ordered Cd₀.₆Zn₀.₄Te (space group Cm) / DFT (r2SCAN) / average electron effective mass 0.10 m_0
NbPo2H (space group R3m) / rev-vdW-DF2 / average electron effective mass 0.46 m_0
AgNCO (space group P21/m), sheet, 3 layers / vdW-DF-C09 / average electron effective mass 2.34 m_0
AgAuAl₂STe₃ (space group P1) / EV93 / average electron effective mass 0.15 m_0
Cd₄MnS₄Se (space group I-4) / DFT (r2SCAN) / average electron effective mass 0.13 m_0
Ce2S3O (space group Pn-3m) / mTASK / average electron effective mass 3.18 m_0
AlPSiS (space group P3m1), 2D sheet, 2 monolayers / rVV10 (remark: doubtful: two programs disagree under rVV10) / average electron effective mass 0.77 m_0
CaAlSiO₄F (space group C2/c) / DFT (PBEsol) / average electron effective mass 0.47 m_0
LaAlO₃ (space group Imma) / DFT (PBEsol) / average electron effective mass 0.63 m_0
CsKSr₂STe₂ (space group Cm) / hybrid DFT (HSE06) / average electron effective mass 0.29 m_0
BeCd₂SeTe₂ (space group I-4m2) / DFT (r2SCAN) / average electron effective mass 0.14 m_0
CsPdBr₃ (space group C2/c) / DFT (LDA) / average electron effective mass 0.77 m_0
Ga₂Al₂NP₃ (space group Cm) / DFT (LDA) (remark: doubtful: the gap is so narrow that the bands may be inverted) / average electron effective mass 0.33 m_0
MoW3Os2Te8 (space group P1) / DFT (r2SCAN) / average electron effective mass 0.72 m_0
BaHfS3 (space group R-3c) / DFT (r2SCAN) / average electron effective mass 0.33 m_0
SnB₂O₃F₂ (space group P31m) / mBEEF / average electron effective mass 1.16 m_0
Rb₂SrZn₂Se₄ (space group C2/m) / DFT (r2SCAN) / average electron effective mass 0.24 m_0
Ba₃SrPd₄Te₄ (space group C2) / DFT (r2SCAN) / average electron effective mass 0.19 m_0
Ca₂Ag₃AuGe₂S₄Se₄ (space group P2) / DFT (PBEsol) (remark: doubtful: it relaxed to a cell whose proportions differ from the given one's by over 8%) / average electron effective mass 0.49 m_0
BaMgS₂O₈ (space group R-3) / v2-sregTM / average electron effective mass 0.49 m_0
NaAg₃ZrS₄ (space group P-43m) / GAM / average electron effective mass 0.38 m_0
ordered AlAs₀.₂₅Sb₀.₇₅ (space group I-42m) / OFR2 / average electron effective mass 0.23 m_0
Ba₄Zn₄P₂BiSbO₂ (space group P1) / DFT (PBEsol) (remark: doubtful: it relaxed to a cell whose proportions differ from the given one's by over 8%) / average electron effective mass 0.20 m_0
Bi₂Sb₂Te₃Se₃, 2D sheet / PBEsol+D3 / average electron effective mass 0.11 m_0
Ag₂SiSe₃ (space group P2₁/c) / DFT (r2SCAN) / average electron effective mass 0.17 m_0
K₂Li₄LuScSb₄ (space group C2/m) / MS1 (remark: doubtful) / average electron effective mass 0.58 m_0
In₅Ga₃Te₄Se₄ (space group Cm), 2D sheet, 1-layer slab / rVV10 / average electron effective mass 0.33 m_0
HfSeHBr (space group R3m), sheet, 1 layer / r2SCAN+D3(BJ) / average electron effective mass 1.23 m_0
Pd₂GeO₆ (space group C2/m), 2D sheet, 1-layer slab / r2SCAN+D3(BJ)-ATM / average electron effective mass 1.51 m_0
NaHgPS₄ (space group I-4) / hybrid DFT (HSE06) / average electron effective mass 0.44 m_0
CdMg₂S₂Se (space group Cm) / WC / average electron effective mass 0.18 m_0
B₃PAsSb (space group Cm) / DFT (r2SCAN) / average electron effective mass 0.29 m_0